| compound | case | functional | remark | stable charge across the gap of amorphous InGa3Zn2O8 [e] |
|---|---|---|---|---|
| Sn_Ga near the a-Al2O3/a-InGa3Zn2O8 interface | 2.2 Å from interface 1 in a-InGa3Zn2O8, coordinated by 4 O | hybrid DFT (HSE06) | one site in one model; shallow levels aren't counted | 1 |